Computed values

Within ωB97X-D3(BJ), gaseous YCl3(NHMe2)⁺ (doublet, in loosely held pieces, cation of: trichloro(dimethylamine)yttrium) is found to have a zero-point energy correction of 2.589 eV.
An In atom (neighbours O at 2.11, 2.11, 2.13 and 2.17 Å; H at 1.88 Å; nearest metal Ga at 3.06 Å; 1.88 Å from the defect) at an O vacancy holding one H (charge +1; as H on metal; the missing O was bonded to 2 In and 1 Ga; nearest metals In at 2.0 Å, In at 2.1 Å, Ga at 3.0 Å, In at 3.3 Å and Zn at 3.3 Å) in amorphous indium gallium zinc oxide with an atomic ratio of In:Ga:Zn = 1:2:1 was studied in r2SCAN ΔSCF (remark: not checked against measurements; a learned potential made the glass; without the cell's charged background, about 0.2 eV higher per unit of positive charge), where its ΔBE(In 3d) relative to the In mean in the defect-free film equals 0.11 eV.
Within DFT-r2SCAN, an In atom (with a share of the trapped electrons; neighbours O at 2.08, 2.12, 2.25 and 2.31 Å; nearest metal In at 2.93 Å; 2.76 Å from the defect) at interstitial H (charge -1; as a hydroxyl; nearest metals Zn at 2.4 Å, Ga at 2.5 Å, Ga at 2.6 Å, In at 2.8 Å and Ga at 2.8 Å) in amorphous indium gallium zinc oxide with an atomic ratio of In:Ga:Zn = 2:1:2 (remark: not checked against measurements; a learned potential made the glass; the structure isn't a minimum in HSE06; it may ionize in a larger cell; metals trap two of the electrons, and in HSE06 such forms are almost never as stable as charge +1; includes a lasting rearrangement of the glass; without the cell's charged background, about 0.2 eV higher per unit of positive charge; with the core hole its sign may differ) is found to have a ΔEB(In 1s, initial state) with respect to the pristine-film In average of 0.17 eV and an In 1s binding energy shift in the initial-state approximation, relative to the same atom without the defect of 0.20 eV.
Within HISS + one-dimensional multiphonon theory with HSE06 coupling, substitutional Ir on the Si site in β-silicon nitride (μ_tot(q = -2) = 1 μB, μ_tot(q = -3) = 0 μB, q = -2 in a metastable atomic configuration) (remark: the spin is unsure; one vibration describes it poorly; the repulsion is overstated; depends on where the coupling is taken; such values missed their lab check badly, and real capture can be far faster) is found to have an electron capture cross-section σn at 300 K via direct multiphonon emission, defect charge q = -2 before capture of 7.8e-21 cm².
Within LAK ΔSCF on r2SCAN geometries, amorphous indium gallium zinc oxide with an atomic ratio of In:Ga:Zn = 3:1:1 (quenched structure 3, no defects) (remark: such values missed their lab check; a learned potential made the glass) is found to have a change in the mean O 1s − In 3d binding energy difference relative to crystalline In2O3 of 0.02 eV, a Δ[EB(O 1s) − EB(Ga 2p)] (mean binding energies, relative to crystalline β-Ga2O3) of -0.42 eV and a change in the mean O 1s − Zn 2p binding energy difference relative to crystalline ZnO of -0.43 eV.
monoclinic (P21/c) Hf0.5Zr0.5O2 with Ba on 3.12% of the cation sites and compensating vacancies on 1.56% of the O sites (stress-free, one quasi-random Zr16Hf15BaO63 cell) was studied in DFT-r2SCAN, where its orientationally averaged static dielectric constant, clamped cell equals 19.3, its lowest principal clamped static permittivity ε^S equals 16.0, its intermediate principal static dielectric constant (strain-clamped) equals 20.6 and its maximum principal static dielectric constant, strain-clamped equals 21.3.
an O vacancy near the interface of amorphous HfO2 on amorphous In3GaZn2O8 (6.4 Å into the amorphous In3GaZn2O8 from interface 1, total charge +1, reaction: H in the O vacancy → the vacancy + H on a nearby anion) was studied in HSE06 + transition-state theory with a kT/h prefactor (remark: one path at one site in one model; not checked against measurements), where its lg(kf/s⁻¹), ZPE-corrected, at 125 °C equals -2.4, its lg(kf/s⁻¹), ZPE-corrected, at 400 °C equals 4.1, its common logarithm of the zero-point-corrected back-reaction rate in s⁻¹ at 125 °C equals 6.3 and its common logarithm of the zero-point-corrected back-reaction rate in s⁻¹ at 400 °C equals 9.2.
interstitial C near the interfaces of SiO2 on 4H-SiC(0001) and (000-1) (4.5 Å deep in a-SiO2 on C-face 4H-SiC (000-1), interface 2, bonded to 1 O and 1 Si in charge state +2, to 1 O and 2 Si in charge state -2) was studied in DFT-HSE06 (remark: one site in one model), where its M_tot (spin) for charge state 0 equals 0.00 μB, its closest-neighbor bond length of the C atom, to O, charge state 0 equals 1.217 Å and its IAO charge of the C atom, charge state 0 equals -0.22 e.
Within ωB97X-D3(BJ), gaseous SnFBr3⁻ (doublet, anion of: tribromofluorotin) is found to have a zero-point energy correction of 0.096 eV, a minimum harmonic frequency ω_min of 18 cm^-1 and a highest ν_harm of 566 cm^-1.
Ta in place of Hf paired with N in place of O at the 180° domain wall on (010) in polar orthorhombic (Pca21) HfO2 (with tetragonal displacements continuing across the wall and no slip of the polar layers, defect associate of charge 0 occupying (0, 0, 0) and (0.25, -0.25, 0.25) in reduced coordinates of the nonpolar parent, 3-fold coordinated oxygen site, 53 Å² of wall per associate) was studied in PBEsol on r2SCAN+rVV10 geometries (remark: not checked against measurements), where its defect-to-DW binding energy (positive means attraction) equals 0.101 eV and its abs(E_domain 1 − E_domain 2) of the defect equals 0.457 eV.
Within HSE06 ΔSCF on r2SCAN geometries, an O atom (neighbours Ga at 1.95 Å (which has 4 O), Zn at 2.05 Å (4 O), Ga at 2.14 Å (3 O), Ga at 2.19 Å (5 O); 2.92 Å from the defect) at an O vacancy (charge 0; the missing O was bonded to 2 Ga and 1 Zn; nearest metals Ga at 1.5 Å, Ga at 1.8 Å, Ga at 3.2 Å, Zn at 3.3 Å and Zn at 3.4 Å) in amorphous In-Ga-Zn oxide (In:Ga:Zn = 1:1:2) (remark: not checked against measurements; a learned potential made the glass; includes a lasting rearrangement of the glass) is found to have a ΔBE(O 1s) relative to the O mean in the defect-free film of 0.77 eV.
Within ωB97X-D3(BJ), the product complex of the gas-phase protolysis Ru(dmpd)2 + HCl → Ru(dmpd)Cl + Hdmpd (singlet; Hdmpd: 2,4-dimethyl-1,3-pentadiene, dmpd: 2,4-dimethylpentadienyl) is found to have a d(Ru–C) for the bond broken by the reaction of 2.16 Å, a MBO of the Ru–C bond that breaks in the reaction of 2.24, a d(H–Cl) for the bond broken by the reaction of 2.58 Å, a MBO of the H–Cl bond that breaks in the reaction of 0.00, a r(Ru–Cl) for the bond made in the reaction of 2.40 Å and a MBO(Ru–Cl) for the bond formed during the reaction of 0.86.